Cs8Ga11Cl in R-3c, No. 167
functional: DFT-r2SCAN
dNN(Ga–Ga): 2.62 angstrom
distance between the nearest cesium and chlorine atoms: 3.51 angstrom

TiNb4Sn in Cmmm, No. 65
functional: DFT-r2SCAN
dNN(Nb–Nb): 2.85 angstrom
distance between the nearest titanium and niobium atoms: 2.87 angstrom
distance between the nearest titanium and tin atoms: 2.88 angstrom

Y2RhCu in Fm-3m, No. 225
functional: DFT-r2SCAN
distance between the nearest yttrium and copper atoms: 2.98 angstrom
distance between the nearest yttrium and rhodium atoms: 2.98 angstrom

BaZnIn6 in P4/mmm, No. 123
functional: DFT-r2SCAN
dNN(In–In): 2.80 angstrom
distance between the nearest zinc and indium atoms: 2.91 angstrom
distance between the nearest barium and indium atoms: 3.82 angstrom

Ca5AgAu2 in I4/mcm
functional: DFT-r2SCAN
dNN(Au–Au): 2.90 angstrom
distance between the nearest calcium and gold atoms: 3.07 angstrom
distance between the nearest calcium and silver atoms: 3.34 angstrom

Ni8Si2Sb in C2/m, No. 12
functional: DFT-r2SCAN
distance between the nearest nickel and silicon atoms: 2.25 angstrom
distance between the nearest nickel and antimony atoms: 2.43 angstrom

Rb2KUTe4 in P2/m, No. 10
functional: r²SCAN+rVV10
distance between the nearest uranium and tellurium atoms: 2.93 angstrom
distance between the nearest potassium and tellurium atoms: 3.42 angstrom
distance between the nearest rubidium and tellurium atoms: 3.53 angstrom

Cs2BaU2Se7 in I4/mmm, No. 139
functional: r²SCAN+rVV10
distance between the nearest uranium and selenium atoms: 2.59 angstrom
distance between the nearest cesium and selenium atoms: 3.63 angstrom
distance between the nearest barium and selenium atoms: 3.66 angstrom